Formula, Space group, System, Functional, Remark, Work function Φ [eV]
CrV, Cmmm, "(010) surface, 6.2-Å-thick slab", r²SCAN+rVV10, -, 5.06
RuSnTiV, F-43m, "(110) surface, 4.4-Å-thick slab", DFT-PBEsol, -, 4.24
AlNb5W4, P4/mmm, "(101) surface, 9.5-Å-thick slab", DFT-r2SCAN, -, 3.93
AgPd2Sn4, R-3m, "(10-11) surface, 11.2-Å-thick slab", DFT-HSE06, -, 4.35
AgBa4Ca, P4/mmm, "(110) surface, 8.7-Å-thick slab", WC, -, 0.86
Sc5As4Se, Immm, "(010) surface, 10.8 Å film", DFT-PBEsol, -, 3.90
NbNiSi, P4/nmm, "(100) surface, 7.1-Å-thick slab", r²SCAN+rVV10, -, 4.41
HfZrAsP, R3m, "(11-20) surface, 3.7 Å film", DFT-r2SCAN, -, 4.46
CuHfSi2, P4/nmm, "(100) surface, 3.7-Å-thick slab", r²SCAN+SOC, -, 4.02
FeNTi3, Cmcm, "(110) surface, 11.4-Å-thick slab", DFT-r2SCAN, -, 3.09
Ni3PtSc4, R-3m, "(11-20) surface, 11.2-Å-thick slab", r²SCAN+rVV10, -, 3.68
Ag5Pd4, I4/mmm, "(001) surface, 4.0-Å-thick slab", SOGGA, -, 4.74
Mg2SrY, P4/mmm, "(110) surface, 13.9-Å-thick slab", DFT-HSE06, -, 3.26
C5TaTi4, I4/m, "(001) surface, 8.7-Å-thick slab", r²SCAN+SOC, -, 4.12
Pb6S2SeTe3, C2/m, "(010) surface, 6.6-Å-thick slab", vdW-DF2, doubtful, 4.68
CHf2Si, P6_3/mmc, "(11-20) surface, 8.1-Å-thick slab", DFT (LDA), -, 3.69
HfSe3, -, "I substituting for Se (3-fold site) in a sheet, 1 in 48", DFT-PBEsol, -, 5.14
LiRuSiTa, F-43m, "(110) surface, 19.1-Å-thick slab", vdW-DF-cx, -, 3.43
In2Mg6Zn, P-62m, "(10-10) surface, 21.0-Å-thick slab", DFT-PBEsol, -, 3.88
B3Nb2, Cmcm, "(001) surface, 6.2-Å-thick slab", DFT-PBEsol, -, 4.37
BaGa, P6_3/mmc, "(11-20) surface, 16.8-Å-thick slab", DFT-PBEsol, -, 2.72
InPt2Y, -, "slab cut parallel to the (010) plane, thickness ≈ 9 Å, indices referred to the ordered cell", DFT-PBEsol, -, 4.24
InPtRhSc, -, "slab cut parallel to the (100) plane, ~11 Å thick, outermost In replaced by Cd", DFT-PBEsol, -, 4.10
AuBr5La4, C2/m, "(010) surface, 6.1-Å-thick slab", vdW-DF2, -, 2.87